Simulation summary

According to rev-vdW-DF2, the dissociation of adsorbed CH2CH(CH2)O into adsorbed CH2CHCH2 and O on Mo(111) has a C–O distance in the transition state, breaking bond of 1.84 angstrom, a ν‡ (magnitude of the imaginary frequency, fixed slab) of 420 cm-1, a q_ads(TS), net Bader charge of -1.40 e and a zero-point energy correction to the forward activation energy of -0.05 eV.
According to rev-vdW-DF2, the surface reaction CH3C(C)OH_ads → CH3CC_ads + OH_ads over Ru(0001) has a C–O distance in the transition state, breaking bond of 2.10 angstrom, a ν‡ (magnitude of the imaginary frequency, fixed slab) of 297 cm-1, a q_ads(TS), net Bader charge of -0.81 e and a zero-point energy correction to the forward activation energy of -0.09 eV.
According to rev-vdW-DF2, COH* → OH* + C* on Cu(111) has a C–O distance in the transition state, breaking bond of 2.37 angstrom, a ν‡ (magnitude of the imaginary frequency, fixed slab) of 179 cm-1, a q_ads(TS), net Bader charge of -0.99 e and a zero-point energy correction to the forward activation energy of -0.07 eV.